Calculated properties

We ran PBEsol on SrCaTiSnO6 (space group Pmmm) (remark: doubtful: the cell and its end members may not have kept one structure) and found that its alloy formation enthalpy from the P4/mmm parent compounds Sr2TiSnO6 and Ca2TiSnO6 is 0.900 meV per atom.